According to HISS, an N vacancy near the interface of SiO2 on the polar faces of GaN (3.9 Å into the GaN from interface 1, the Ga face, (0001), of GaN against SiO2, at a site bonded to 4 Ga) (remark: one site in one model; shallow levels aren't counted) has a stable charge with the Fermi level at the VBM of GaN of 3 e and a stable charge with the Fermi level at the CBM of GaN of -1 e. At the HISS level, interstitial H near the interface of Si3N4 on the polar faces of GaN (0.9 Å into the amorphous Si3N4 from interface 2, the N face, (000-1), of GaN against Si3N4, bonded to 1 N at charge +1, bonded to 1 Si at charge -1) (remark: one site in one model; shallow levels aren't counted) shows a stable charge with the Fermi level at the VBM of GaN of 1 e and a stable charge with the Fermi level at the CBM of GaN of -1 e. According to HSE06, V_N near the Al0.25Ga0.75N/GaN(0001) interface, with the Al0.25Ga0.75N pseudomorphic (3.6 Å deep in GaN from interface 2, the N-polar (000-1) face of GaN in contact with Al0.25Ga0.75N, 4-fold Ga coordinated) (remark: one site in one model; shallow levels aren't counted) has a stable charge with the Fermi level at the VBM of GaN of 3 e and a stable charge with the Fermi level at the CBM of GaN of -1 e. At the HISS level, an N vacancy with added O near the interface of Al2O3 on GaN(0001) (interface 1 (Al2O3 on Ga-polar GaN(0001)), 1.5 Å into the GaN) (remark: one site in one model; shallow levels aren't counted) shows a stable charge with the Fermi level at the VBM of GaN of 1 e and a stable charge with the Fermi level at the CBM of GaN of -1 e. At the TASK level, a near-interface N dangling bond back-bonded to three Ga atoms in Al2SiO5/GaN(0001) (interface 2 (Al2SiO5 on N-polar GaN(000-1)), 1.3 Å into the GaN) (remark: one site in one model; shallow levels aren't counted) shows a stable charge with the Fermi level at the VBM of GaN of 0.00 e and a stable charge with the Fermi level at the CBM of GaN of -1 e.